First-principles data

Crystal	System	Functional	Remark	Result
reaction Al(C2H5)2(dmap)* → Al(C2H5)(dmap)* + C2H5* on Al-terminated θ-CuAl2(001)	dmap: 1-dimethylamino-2-propoxide	rev-vdW-DF2	-	d(Al–C) at the transition state for the bond being cleaved 3.12 Å; transition-state imaginary-mode wavenumber with immobile slab atoms, sign dropped 52 cm⁻¹; net Bader charge of the adsorbate at the transition state -1.44 e; ZPE correction to the forward barrier -0.02 eV
reaction Al(iPr-amd)(CH3)2* → Al(iPr-amd)(CH3)* + CH3* on Al-terminated Ni2Al3(10-11)	iPr-amd: N,N'-diisopropylacetamidinate	rev-vdW-DF2	the barrier may be too low, as DFT didn't follow the whole path; the barrier may be far too high, as the path may not begin at the reactant's lowest pose	d(Al–C) at the transition state for the bond being cleaved 2.54 Å; transition-state imaginary-mode wavenumber with immobile slab atoms, sign dropped 61 cm⁻¹; net Bader charge of the adsorbate at the transition state -1.16 e; ZPE correction to the forward barrier 0.04 eV
elementary step Al(acac)(CH3)2* → Al(acac)(CH3)* + CH3* on the nickel (111) surface	acac: acetylacetonate	rev-vdW-DF2	DFT didn't follow the whole path	d(Al–C) at the transition state for the bond being cleaved 2.11 Å; transition-state imaginary-mode wavenumber with immobile slab atoms, sign dropped 95 cm⁻¹; net Bader charge of the adsorbate at the transition state -0.42 e; ZPE correction to the forward barrier -0.01 eV
the reaction Al(C2H5)(Cp)* → Al(C2H5)* + (Cp)* on Al/Cu-terminated η2-CuAl(001) (axes b < c < a)	-	rev-vdW-DF2	-	d(Al–C) at the transition state for the bond being cleaved 3.08 Å; transition-state imaginary-mode wavenumber with immobile slab atoms, sign dropped 23 cm⁻¹; ZPE correction to the forward barrier 0.00 eV